At the MS1 level, tetragonal K2YScTe8 [P422] shows an energy of mixing from KScTe4 and KYTe4 in the P4/nbm structure of 0.976 meV/atom.